Simulation summary

We ran r2SCAN+rVV10 on H$_2$S on an initially clean (110) surface of GaAs (intact molecule, surface coverage 0.74 nm^-2) (remark: this method missed its lab check) and found that its adsorption energy E$_{ads}$ (negative = exothermic) is -0.86 eV.
When one impact of a neutral 25 eV He atom on clean (100) surface of tungsten (target at 0 K, bombarded at normal incidence, line of incidence 1.87 and 1.94 Å from two W atoms in the top surface plane, depth zero at the highest host atom, negative on the vacuum side) is calculated with r2SCAN molecular dynamics (remark: one trajectory, not a mean), the total kinetic energy of the slab atoms after 11.9 fs is 0.56 eV, the total kinetic energy of the slab atoms after 13.7 fs is 1.56 eV, the total kinetic energy of the slab atoms after 18.3 fs is 1.98 eV, the total kinetic energy of the slab atoms after 20.4 fs is 1.97 eV, the total kinetic energy of the slab atoms after 22.4 fs is 1.90 eV and the total kinetic energy of the slab atoms after 26.3 fs is 1.74 eV.
We ran RPBE//rev-vdW-DF2 on Ir(PF3)4 adsorbed on Ir(111) (remark: the same calculation in rev-vdW-DF2 missed its lab check; some starts fell apart, so it may be short-lived) and found that its formation energy ΔE$_f$ with respect to solid iridium and gaseous HF, PH$_3$ and H$_2$ is -4.32 eV.
When polar orthorhombic (Pca21) ZrO2 with Si on 3.12% of the cation sites (stress-free, one quasi-random Zr31SiO64 cell, uniform polarization reversal with the polar and spacer layers swapping roles) is calculated with DFT-LDA (remark: the same calculation in r2SCAN+rVV10 missed its lab check; real films switch at far lower fields), the intrinsic coercive field from the maximum slope of the switching path, forward is 8.1 MV/cm and the intrinsic coercive field for backward switching, from the steepest slope of the energy path is 8.1 MV/cm.